DFT results

| Crystal | Symmetry | Case | Method | Remark | Result |
|---|---|---|---|---|---|
| Rh2PbAs | Pmc21 | - | r2SCAN | - | average DOS within approximately ±0.2 eV of the Fermi level 0.296 states/eV per atom |
| Pd5TlSb | P4/mmm | - | PBEsol | - | average DOS within approximately ±0.2 eV of the Fermi level 0.187 states/eV per atom |
| BaBiSeS | R3m | keeping the CaBiSeS lattice | HSE06 | - | theoretical bandgap 0.00 eV |
| K2SBr3Cl3 | Fmm2 | - | mTASK | - | median optical excitation energy 4.572 eV |
| Nb3Mo2WC2N4 | Cm | - | HSE12s | - | average DOS within approximately ±0.4 eV of the Fermi level 0.236 states/eV per atom |
| VMnNi2 | I4/mmm | - | r2SCAN+rVV10 | doubtful | average DOS within approximately ±0.2 eV of the Fermi level 0.554 states/eV per atom; average electron speed at the Fermi level 3.876 10⁵ m/s; electron spin polarization in an energy window around EF -42.20 %; largest single-site spin moment (m_max) 3.124 μB |
| Hg3S2Te | Cc | Cc ordered phase | PET-OMat-S (machine-learned potential) | - | E − E(Imm2 ordering) -2.181 meV/atom |
| tantalum arsenide | I41md | uniaxial [100] strain of -2% | optPBE-vdW | - | E(ε) − E(0) 3.659 meV/atom; σ_uniaxial (tensile > 0) -3.600 GPa |
| Ag2HfWO6 | Fm-3m | - | PET-OMat-S+D3(BJ) (machine-learned potential) | - | compression modulus 192 GPa |
| Pb4CdTe5 | I4/mmm | ε_biax = -1% in the (001) plane | PBEsol | - | E(ε) − E(0) 2.666 meV/atom; average in-plane stress (tensile positive) -1.316 GPa |
| BaPdSi | P213 | - | r2SCAN | - | mean atomic volume 25.1 Å³ per atom |
| FeNi2Se4 | C2/m | moments aligned ↑↑↓ | BLYP | - | average DOS within approximately ±0.4 eV of the Fermi level 0.781 states/eV per atom; electron spin polarization in an energy window around EF -5.99 %; largest single-site spin moment (m_max) 1.204 μB |